Calculated properties

vacant O site near the boundary between non-crystalline HfO$_2$ and non-crystalline Al$_2$O$_3$, 0.9 Å into the amorphous HfO2 from interface 1, at a site bonded to 1 Al + 2 Hf by HSE06 (remark: one site in one model; a metastable level; a nearby site is lower; a lower state of another sort isn't counted; this method missed its lab check) => (+1/0) charge transition level above the VBM of amorphous HfO$_2$ 3.15 eV, depth of the (+1/0) defect level below the conduction band edge of amorphous HfO$_2$ 2.40 eV, (+1/0) charge transition level above the VBM of amorphous Al$_2$O$_3$ 3.31 eV, depth of the (+1/0) defect level below the conduction band edge of amorphous Al$_2$O$_3$ 2.13 eV